{"compound": "Ba2CaCu3F14", "space_group": "No. 15", "method": "r²SCAN", "number of electrons in occupied 5p states per Ba atom": 6.0, "occupied Ba 5p band centre relative to the VBM [eV]": -10.42, "number of electrons in occupied 3d states per Cu atom": 8.8, "occupied Cu 3d band centre relative to the VBM [eV]": -3.70, "number of electrons in occupied 2p states per F atom": 5.7, "occupied F 2p band centre relative to the VBM [eV]": -3.52}
{"compound": "La2AuGa7", "space_group": "No. 115", "method": "r²SCAN", "number of electrons in occupied 4s states per Ga atom": 1.0, "centroid of the occupied Ga 4s PDOS (E_F = 0) [eV]": -7.06, "number of electrons in occupied 4p states per Ga atom": 2.1, "centroid of the occupied Ga 4p PDOS (E_F = 0) [eV]": -3.73}